Calculated properties

formula	symmetry	system	theory	surface energy [J/m²]	observed
PtRe	Pmma	(001) facet	DFT-PBE	2.22	-
rutile-type SiO₂	-	(100) facet	r2SCAN+rVV10	1.64	SiO2 (amorphous): mean surface energy 0.27 J/m² (surface enthalpy)